Simulation summary

| crystal | symmetry | system | functional | remark | A_iso(¹¹⁵In) [MHz] | b(¹¹⁵In) (A∥ = a + 2b) [MHz] |
|---|---|---|---|---|---|---|
| zinc-blende InP | F-43m | Sn on In's site next to a vacancy of P, charge +1, spin 1/2, about Cs symmetry, nucleus: In with 4 P at 2.55 to 2.57 Å, 7.22 Å from the atom with the most spin | PBEsol on HSE06 geometries | this charge is never the stable one; rough, as it's sensitive to the k-mesh; the isotropic part lacks core polarization | 65.9 | 2.74 |
| bixbyite indium oxide | - | Mo_In-Si_In pair, charge +2, spin 1, on the In site with 6 O at a mean 2.19 Å and the In site with 6 O at a mean 2.19 Å, about C1 symmetry, nucleus: In with 6 O at 2.12 to 2.33 Å, 3.4 Å from the atom with the most spin | r²SCAN on HSE06 geometries | rough, as it's sensitive to the k-mesh; the isotropic part lacks core polarization | 48.8 | 0.91 |